1. a-Ga-Zn-O (cation ratio Ga:Zn = 1:5), Zn atom (neighbours O at 1.92, 1.97 and 2.07 Å; H at 1.61 Å; nearest metal Zn at 2.76 Å; 1.61 Å from the defect) at interstitial H (charge -1; as H on metal; nearest metals Zn at 1.6 Å, Zn at 1.7 Å, Zn at 2.7 Å, Zn at 2.9 Å and Zn at 3.0 Å): DFT-r2SCAN (remark: such values missed their lab check; a learned potential made the glass; usually not the lowest form at this charge; includes a lasting rearrangement of the glass) C_Q(⁶⁷Zn) 21.5 MHz, quadrupole asymmetry parameter η 0.35